Calculated properties

Calculations on the intrinsic stacking fault (ISF) on (111) in cubic Al [#225] with PBEsol on r²SCAN geometries yield a fault energy of 128 mJ/m².

With r²SCAN, we obtain for the intrinsic stacking fault on (111) in AlAs [F-43m] (with 10×10²⁰ free holes per cm³) (remark: not checked against measurements) a fault energy of 22.8 mJ/m².